DFT results

HSE06 on r²SCAN+rVV10 geometries gives layered hexagonal (held flat) GaN with Li on 8.33% of the cation sites and Hf on 16.7% of the cation sites (stress-free, one quasi-random Ga36Hf8Li4N48 cell) (remark: not checked against measurements) a valence band offset relative to the wurtzite phase (anion-aligned) of 0.22 eV and a ΔCBM vs. wurtzite, anion alignment of -0.05 eV. HSE06 on r²SCAN+rVV10 geometries predicts that (Be, Hf) co-doped layered hexagonal GaN with 8.33% Be and 8.33% Hf on the cation sites, layers held flat (unstressed, disorder represented by a single Ga₄₀Be₄Hf₄N₄₈ quasirandom cell) (remark: not checked against measurements) has a valence band offset relative to the wurtzite phase (anion-aligned) of 0.51 eV and a ΔCBM vs. wurtzite, anion alignment of -0.05 eV. HSE06 on r²SCAN+rVV10 geometries gives cubic rocksalt (B1) Zn₀.₆₇Mg₀.₃₃O doped with yttrium on 12.5% of the cation sites, charge-balanced by vacancies on 6.25% of the cation sites (unstressed, disorder represented by a single Zn₂₃Mg₁₆Y₆O₄₈ quasirandom cell) (remark: not checked against measurements) a valence band offset relative to the wurtzite phase (anion-aligned) of 0.35 eV and a ΔCBM vs. wurtzite, anion alignment of 0.67 eV. HSE06 on r²SCAN+rVV10 geometries predicts that zinc blende ZnO with Na on 8.33% of the cation sites and Ga on 8.33% of the cation sites (stress-free, one quasi-random Zn40Na4Ga4O48 cell) (remark: not checked against measurements) has a valence band offset relative to the wurtzite phase (anion-aligned) of 0.04 eV and a ΔCBM vs. wurtzite, anion alignment of -0.07 eV.